According to DFT (PBE), InAlO3 (space group C2/m) has an electron effective mass of 0.28 electron masses.